[HSE06 hybrid DFT] Ti7Pb4 (R-3m): mean density of states in a window of roughly ±0.4 eV centred on EF = 0.670 states/eV per atom
[DFT-LDA] Li3MgRu4Zn4 (Cm): mean density of states in a window of roughly ±0.4 eV centred on EF = 0.513 states/eV per atom
[rev-vdW-DF2] Ir2Rh4Al3Ga3 (Pmmm), +2.4% uniaxial strain along [100] (remark: doubtful: the average over energy may be far from the value at the Fermi level itself, and can even change the other way): mean density of states in a window of roughly ±0.4 eV centred on EF = 0.345 states/eV per atom
[DFT (PBEsol)] Sc3RhCo2 (I4/mmm), I4/mmm ordering, 56% unlike pairs: mean density of states in a window of roughly ±0.4 eV centred on EF = 0.485 states/eV per atom, spin polarization near EF = 5.24 %, largest single-site spin moment (m_max) = 0.329 μB, energy difference ΔE with respect to the P4/mmm ordered configuration = 5.826 meV per atom
[DFT (PBEsol)] Ba3Ag3Cd2InGe6 (F222): mean density of states in a window of roughly ±0.4 eV centred on EF = 0.266 states/eV per atom
[HSE12] Sc4Mn2Fe2Si3Ge (Pm): mean density of states in a window of roughly ±0.4 eV centred on EF = 0.259 states/eV per atom, spin polarization near EF = -46.37 %, largest single-site spin moment (m_max) = 4.050 μB
[DFT (PBEsol)] Ru4NiCu3Al8 (Amm2), +1% biaxial strain parallel to (010), zero out-of-plane strain: mean density of states in a window of roughly ±0.4 eV centred on EF = 0.357 states/eV per atom, strain energy = 3.004 meV per atom, mean in-plane normal stress in the tension-positive convention = 3.771 GPa
[vdW-DF2] C4H6Te4 (P21/c): mean density of states in a window of roughly ±0.4 eV centred on EF = 0.170 states/eV per atom
[DFT-LDA] Mo2WIn3O12 (C2/m): mean density of states in a window of roughly ±0.4 eV centred on EF = 0.401 states/eV per atom, spin polarization near EF = 10.91 %, largest single-site spin moment (m_max) = 0.746 μB
[WC] Sr3Cu2Zn2As4 (P-3m1): mean density of states in a window of roughly ±0.4 eV centred on EF = 0.095 states/eV per atom
[DFT-LDA] Hf2TiVO8 (Pmm2): mean density of states in a window of roughly ±0.4 eV centred on EF = 0.254 states/eV per atom, spin polarization near EF = 79.92 %, largest single-site spin moment (m_max) = 0.864 μB
[HSEsol] HfRuGe (Ima2): mean density of states in a window of roughly ±0.4 eV centred on EF = 0.254 states/eV per atom
[DFT (PBEsol)] SrMn2N3 (Cmcm), on the lattice of BaMn2N3: mean density of states in a window of roughly ±0.4 eV centred on EF = 0.571 states/eV per atom
[GAM] Ti2W2CoPt3Si8 (C2/m): mean density of states in a window of roughly ±0.4 eV centred on EF = 0.466 states/eV per atom
[rVV10] PuAl3 (Pm-3m), +4.5% biaxial strain in the (001) plane, other dimensions held: mean density of states in a window of roughly ±0.4 eV centred on EF = 1.239 states/eV per atom, strain energy = 41.90 meV per atom, mean in-plane normal stress in the tension-positive convention = 6.764 GPa
[r2SCAN meta-GGA] Y3Sc3AsS5 (Cm): mean density of states in a window of roughly ±0.4 eV centred on EF = 0.453 states/eV per atom